With transition-state theory on r²SCAN+rVV10 (no better than guessing on published processes), we obtain for the initial uptake of RuO4 after the inhibitor bis(dimethylamino)dimethylsilane (100 Pa; a full layer wherever it stays) on bare Ru(0001) vs. methylated a-SiO₂ as a SiOCH model (2.8 nm⁻² Si-CH₃, 1.4 nm⁻² OH) (precursor at 10 Pa) (remark: this method missed its lab check on sticking probabilities; first steps on ideal surfaces, not a film's selectivity; one patch of a glass that a learned potential made; the limits are for a further step that takes 1 s or no time; the slab may have a lower form; this approach missed its lab check on selectivity; uptake on Ru(0001) is rough; uptake on SiOCH may be too low) a lower limit of log10 r_uptake(Ru(0001)) − log10 r_uptake(SiOCH) at 250 °C of 1.1, a lower limit of log10 r_uptake(Ru(0001)) − log10 r_uptake(SiOCH) at 350 °C of 1.3, an upper limit of the common logarithm of the uptake rate on Ru(0001) divided by that on SiOCH, 250 °C of 3.8 and an upper limit of the common logarithm of the uptake rate on Ru(0001) divided by that on SiOCH, 350 °C of 5.9.